Q: What does r2SCAN molecular dynamics give for the recoil ejection of MoF6S2 from the surface of monolayer of MoS2, then modified (added F: 5.7 per nm²) (kick along the outward normal to the group MoF6S2 as a whole, which has 1 Mo-S bond to the surface and whose Mo lies 2.59 Å below the highest atom, 1.40 nm² cell at 0 K, one trajectory after a recoil of 0.5506 eV)?
A: The vertical displacement of MoF₆S₂ at 86.5 fs is 0.510 Å, the vertical displacement of MoF₆S₂ at 191.11 fs is 1.00 Å and the vertical displacement of MoF₆S₂ at 338.22 fs is 1.51 Å.